Formula & System & Functional & Remark & Local spin population from Voronoi analysis [electrons] \\
\hline
Si & point defect Te$_{\mathrm{Si}}$, charge +1, spin 1/2, about Td symmetry, nucleus: Te with 4 Si at 2.64 to 2.65 Å, part of the defect, 2.64 Å from the atom with the most spin & r2SCAN on HSE06 geometries & probably depends on the cell's size; sensitive to the k-mesh & 0.009 \\